{"compound": "Ba4AsSe3", "space_group": "Pm-3m", "method": "PBEsol", "average DOS within approximately ±0.2 eV of the Fermi level [states/eV per atom]": 0.535, "G_VRH [GPa]": 19.12, "Hill-averaged Young's modulus [GPa]": 49.31, "elastic stiffness c11 [GPa]": 83.67, "elastic stiffness c12 [GPa]": 16.67, "elastic stiffness c44 [GPa]": 12.90}
{"compound": "CMn₂Si₂Ta₂", "space_group": "I4/mmm", "method": "LDA", "total magnetic moment per atom [μB per atom]": 0.13}
{"compound": "MgPb2Sn2Te5", "space_group": "R3m", "method": "PET-OMAD-S (machine-learned potential)", "bulk modulus B0 [GPa]": 41}
{"compound": "BeSb₂Si", "space_group": "Pmm2", "method": "HSE06", "remark": "doubtful: it includes the strain energy of another functional's geometry", "total energy with respect to the I4̄2d-ordered phase [meV atom⁻¹]": 2.905}
{"compound": "Y-Sc-Cu compound Y₂ScCu₉", "space_group": "R3̄m", "method": "r2SCAN", "density ρ [g/cm^3]": 7.245, "mean nearest-neighbor separation [Å]": 2.583, "lattice parameter a [Å]": 5.031, "length of lattice vector c [Å]": 24.93, "average distance from the Cu site to its first coordination shell [Å]": 2.516}
{"compound": "Nd-Mn-Ir compound Nd₂MnIr₂", "space_group": "C2/m", "method": "PBEsol", "density ρ [g/cm^3]": 12.13, "mean nearest-neighbor separation [Å]": 2.681, "lattice parameter a [Å]": 6.984, "unit-cell parameter b [Å]": 8.524, "length of lattice vector c [Å]": 6.980, "β angle of the conventional unit cell [degrees]": 106.4}
{"compound": "ordered EuMg₀.₅Zn₀.₅Al₃", "space_group": "C222", "method": "PET-OMat-S (machine-learned potential)", "average volume per atom [Å^3/atom]": 21.7}
{"compound": "Ni-Cu-Al compound NiCuAl", "space_group": "Imma", "method": "PBEsol", "average volume per atom [Å^3/atom]": 12.3}